Computed values

rhombohedral Sc2Se3 (R-3, no. 148) was studied in GGA-PBEsol, where its hole mass (harmonic mean over directions) equals 0.287 m_e.